First-principles data

Within rVV10, Ge2Y2Te5 [P-3m1, no. 164] is found to have a computed band gap of 0.91 eV.
Within HSE06@PBE, BaCdF4 [R-3m] is found to have a computed band gap of 5.95 eV.
Within hybrid DFT (HSE06), SrAl2TiO6 [P4/mmm, no. 123] (constrained to the SrAl2HfO6 lattice) is found to have a computed band gap of 1.29 eV.
Within GFN1-xTB (tight binding), ordered NbS0.75Se1.25 [P3m1, no. 156] ((0001) in-plane biaxial strain of -3%) is found to have a computed band gap of 0.00 eV.